{"compound": "amorphous Al41Hf36Zr23 oxynitride with 38% N", "method": "DFT (r2SCAN)", "remark": "a learned potential made the glass", "static dielectric constant": 19.9}